First-principles data

We ran HSE06 on r2SCAN geometries on an O atom (bonded to 1 In and 2 Ga at 1.89 to 2.17 Å) in InGaZnO4 (amorphous, quench rate = 3 K/ps) (defect-free, melt-quenched sample 3) (remark: such values missed their lab check; a learned potential made the glass) and found that its ¹⁷O C_Q is 5.34 MHz.